Calculated properties

## HfSiO4 in F-43m, (110) surface, 5.9 Å film
PBE results
electron affinity: 3.16 eV

## BiCuSeO (100) surface in P4/nmm, thickness t = 4.0 Å
PBEsol results
electron affinity: 3.60 eV

## CaCdZnSb2 (11-20) surface in P3m1, thickness t = 6.8 Å
PBEsol results
electron affinity: 3.64 eV

## Hf2N2O (001) surface in C2/c, thickness t = 9.6 Å
r²SCAN results
electron affinity: 1.70 eV

## cristobalite-type GeO2 (001) surface in P41212, thickness t = 7.2 Å
vdW-DF results
electron affinity: 5.65 eV

## α-cristobalite SiO2 (001) surface in P41212, thickness t = 8.8 Å
HSE06 results
electron affinity: 3.91 eV
measured: SiO2 (phase not stated): electron affinity = 0.9 eV

## hydrophilite (CaCl2), (010) surface, thickness t = 12.8 Å
PBEsol results
electron affinity: 2.56 eV

## orthorhombic ZnSiN2 (010) surface, thickness t = 12.5 Å
LDA results
electron affinity: 3.44 eV

## ottemannite Sn2S3 (010) surface, thickness t = 3.8 Å
HSE06@PBE results
electron affinity: 3.34 eV
measured: Sn2S3 (Pnma): electron affinity = 3.56 eV (single crystal, 300 K, XPS and IPES)

## CuPt-ordered GaP0.5As0.5 (11-20) surface, thickness t = 8.0 Å
PBE results
electron affinity: 3.97 eV

## Zr2N2O, thin film exposing the (001) face, thickness ≈ 8 Å, indices referred to the ordered cell
AM05 results
electron affinity: 3.55 eV

## In3NPAs (11-20) surface in P3m1, thickness t = 8.0 Å
PBE results
electron affinity: 4.48 eV

## NaLaO2 (110) surface in I41/amd, thickness t = 10.2 Å
HSEsol results
electron affinity: 1.44 eV

## InSe, 2D sheet
PBE+D3(BJ) results
electron affinity: 4.27 eV

## fluorite CdF2 in Fm-3m, (111) surface, 9.5 Å film
HSE06@PBE results
electron affinity: 4.90 eV
measured: CdF2 (fluorite, Fm-3m): electron affinity = 4 eV (single crystal, photoemission yield)

## AgAlTe2 in I-42d, (110) surface, 6.6 Å film
PBEsol results
electron affinity: 4.81 eV